amorphous As2Se3 network, reaction As-Se + NH3 → As-NH2 + H-Se of one molecule with one As-Se bond, at one 2.5 Å bond picked as typical, with the attacked As bonded to 3 Se, and the leaving Se to 2 As at an angle of 88° to the bond / r2SCAN+rVV10 (remark: a learned potential made the glass; the attacked bond doesn't fully break) / zero-point vibrational energy (ZPVE) correction to the saddle-point energy relative to the free molecule and the gas-free glass -0.07 eV / change in zero-point energy on reaction (from the free molecule and the empty glass) -0.04 eV
amorphous Nb2O5 network, reaction Nb-O + H2 → Nb-H + H-O of one molecule with one Nb-O bond, at one 1.86 Å bond picked as typical, with the attacked Nb bonded to 6 O, and the leaving O to 2 Nb at an angle of 145° to the bond / r2SCAN+rVV10 (remark: a learned potential made the glass; other bonds change too; reducing the cations instead may be far more favourable; the attacked bond doesn't fully break) / zero-point vibrational energy (ZPVE) correction to the saddle-point energy relative to the free molecule and the gas-free glass 0.10 eV / change in zero-point energy on reaction (from the free molecule and the empty glass) 0.24 eV
amorphous TiO2 network, reaction Ti-O + HCl → Ti-Cl + H-O of one molecule with one Ti-O bond, at one 1.92 Å bond picked for a low transition state, with the attacked Ti bonded to 5 O, and the leaving O to 3 Ti at angles of 101° and 131° to the bond / r2SCAN+rVV10 (remark: a learned potential made the glass; the attacked bond doesn't fully break) / zero-point vibrational energy (ZPVE) correction to the saddle-point energy relative to the free molecule and the gas-free glass 0.02 eV
α-cristobalite SiO2(101) with 4.9 Q3 silanols (single Si-OH) per nm², reaction O-Co(C5H5)* + MeOH → O-Co(OMe)* + CpH (co-reactant's ligand exchange; following O-H* + CoCp2 → O-Co(C5H5)* + CpH; the grafted Co is bonded to one O and one OH of the surface), 1.63 nm² cell / r2SCAN+rVV10 (remark: the reference surface isn't in its lowest form; the reference surface relaxed to a lower form) / zero-point energy correction to the transition-state energy relative to the separated reactants -0.07 eV / ZPE(separated products) − ZPE(separated reactants) -0.01 eV